γ-GeTe | Boltzmann equation in r2SCAN+rVV10 | off-diagonal share of the lattice thermal conductivity at 300 K from r2SCAN Boltzmann transport 2.00 % | max/min LTC anisotropy at 300 K (DFT-r2SCAN + BTE) 6.73 | minimum over directions of the lattice thermal conductivity κ_l at 300 K from r2SCAN Boltzmann transport 0.92 W/m·K | ⟨Γ/ω⟩ (phonon BTE, r2SCAN, 300 K) 1.10 % | average lattice thermal conductivity at 300 K from the Boltzmann transport equation with r2SCAN 3.19 W/m·K [experiment: GeTe (R3m): thermal conductivity = 4.4 W/(m K)]